{"compound": "In2AlAs3", "space_group": "Cc", "system": "(010) surface, 19.2 Å film", "method": "PBEsol", "remark": "doubtful: it includes the strain energy of another functional's geometry", "E_surf [J/m2]": 0.70}
{"compound": "Zr2Rh", "space_group": "I4/mcm", "system": "(101) surface, 6.3 Å film", "method": "PBEsol", "E_surf [J/m2]": 1.97}
{"compound": "cubic InBi", "space_group": "F-43m, no. 216", "system": "(110) facet, 14.2 Å thick", "method": "rVV10", "remark": "doubtful: it includes the strain energy of another functional's geometry", "E_surf [J/m2]": 0.38}
{"compound": "rhombohedral Y2Ni2BiSb", "space_group": "R3m, no. 160", "system": "(11-20) facet, 6.8 Å thick", "method": "BLYP", "remark": "doubtful: it includes the strain energy of another functional's geometry", "E_surf [J/m2]": 0.96}
{"compound": "CoNiSnSi", "space_group": "P4mm", "system": "(110) surface, 9.1 Å film", "method": "LDA", "E_surf [J/m2]": 1.05}
{"compound": "Ga2PAs", "space_group": "P3m1", "system": "(11-20) surface, 5.9 Å film", "method": "r2SCAN+SOC", "remark": "doubtful: it includes the strain energy of another functional's geometry", "E_surf [J/m2]": 0.75}
{"compound": "wurtzite AlAs", "system": "(10-10) facet, 14.0 Å thick", "method": "PET-OMat-S (machine-learned potential)", "E_surf [J/m2]": 0.64}
{"compound": "rhombohedral TiTaC2", "space_group": "R-3m, no. 166", "system": "(11-20) facet, 7.7 Å thick", "method": "PBEsol", "E_surf [J/m2]": 3.84}